[r2SCAN] Ag2Al(010) surface in Cm, no. 8, 7.3 Å thick layer (remark: doubtful): electronic density of states near the Fermi level (within about 0.2 eV) = 0.285 states/eV per atom